First-principles data

Crystal & Symmetry & Theory & Result & measured \\
\hline
Ti-Co-Bi compound TiCoBi & F-43m & r2SCAN shifted to the HSE06 gap & long-wavelength limit of the optical refractive index n$_∞$ 4.29; optical permittivity ε$_{opt}$ 18.4; refractive index at 589 nm 6.69; direct absorption edge (α = 1 μm⁻¹) 2.17 eV; computed offset of the absorption onset above the band gap 1.02 eV; direct absorption edge (α = 10 μm⁻¹) 2.18 eV & - \\
C$_{12}$H$_{14}$Cl$_4$CuF$_2$N$_2$ & P2$_1$/c & r2SCAN+rVV10 shifted to the HSE06 gap & long-wavelength limit of the optical refractive index n$_∞$ 1.76; optical permittivity ε$_{opt}$ 3.10; refractive index at 589 nm 1.82; optical anisotropy Δn in the long-wavelength limit 0.070; birefringence value (Δn) at λ = 589 nm 0.044; Abbe number 14 & - \\
cesium rubidium fluoride Cs$_2$RbF$_3$ & I4/mmm & r2SCAN shifted to the HSE06 gap & long-wavelength limit of the optical refractive index n$_∞$ 1.49; optical permittivity ε$_{opt}$ 2.23; refractive index at 589 nm 1.50; optical anisotropy Δn in the long-wavelength limit 0.000; birefringence value (Δn) at λ = 589 nm 0.000; Abbe number 79 & - \\
LiTaO3 & Pnma & r2SCAN shifted to the HSE06 gap & long-wavelength limit of the optical refractive index n$_∞$ 2.13; optical permittivity ε$_{opt}$ 4.52; refractive index at 589 nm 2.18; optical anisotropy Δn in the long-wavelength limit 0.029; birefringence value (Δn) at λ = 589 nm 0.034; Abbe number 27 & LiTaO3 (R3c): refractive index 2.18 (at 633 nm, zero field), electronic permittivity 4.497 (single crystal, in the basal plane, 300 K, polarized infrared reflectivity), size of the birefringence 0.002 (stoichiometric, negative sign) \\
silver gallium iodide AgGaI$_4$ & I-4 & r2SCAN shifted to the HSE06 gap with spin–orbit coupling & long-wavelength limit of the optical refractive index n$_∞$ 2.12; optical permittivity ε$_{opt}$ 4.51; refractive index at 589 nm 2.23; optical anisotropy Δn in the long-wavelength limit 0.003; birefringence value (Δn) at λ = 589 nm 0.007; Abbe number 13 & - \\
C$_4$H$_{10}$BClN$_2$O & P-1 & r2SCAN+rVV10 shifted to the HSE06 gap & long-wavelength limit of the optical refractive index n$_∞$ 1.60; optical permittivity ε$_{opt}$ 2.55; refractive index at 589 nm 1.61; optical anisotropy Δn in the long-wavelength limit 0.151; birefringence value (Δn) at λ = 589 nm 0.160; Abbe number 60 & - \\
C10H8N2S & P-1 & r2SCAN+rVV10 shifted to the HSE06 gap & long-wavelength limit of the optical refractive index n$_∞$ 1.88; optical permittivity ε$_{opt}$ 3.52; refractive index at 589 nm 1.94; optical anisotropy Δn in the long-wavelength limit 0.379; birefringence value (Δn) at λ = 589 nm 0.434; Abbe number 19 & - \\
NiP2O7 & P-1 & r2SCAN+U shifted to the HSE06 gap & long-wavelength limit of the optical refractive index n$_∞$ 2.27; optical permittivity ε$_{opt}$ 5.15; refractive index at 589 nm 1.61; optical anisotropy Δn in the long-wavelength limit 0.988; birefringence value (Δn) at λ = 589 nm 0.391; direct absorption edge (α = 1 μm⁻¹) 1.14 eV & - \\